DFT results

compound & symmetry & system & theory & remark & ¹⁷⁷Hf isotropic hyperfine parameter a$_{iso}$ [MHz] & ¹⁷⁷Hf dipolar HFC A$_{dip}$ (A∥ = A$_{iso}$ + 2A_dip) [MHz] \\
\hline
monoclinic HfO2 & P21/c & Ca on Hf's site next to Zr on Hf's site, charge -1, spin 1/2, about C1 symmetry, nucleus: Hf with 7 O at 1.97 to 2.27 Å, 2.12 Å from the atom with the most spin & PBEsol on HSE06 geometries & this charge is never the stable one; the isotropic part lacks core polarization & -14.8 & 2.24 \\
tetragonal HfSiO$_{4}$ & I4$_{1}$/amd & complex formed by oxygen-site nitrogen and oxygen-site nitrogen, charge -1, spin 1/2, about C1 symmetry, nucleus: Hf with 2 N at 2.03 to 2.24 Å and 6 O at 2.15 to 2.36 Å, 2.24 Å from the atom with the most spin & r2SCAN on HSE06 geometries & this charge is never the stable one; the isotropic part lacks core polarization & -20.3 & -0.62 \\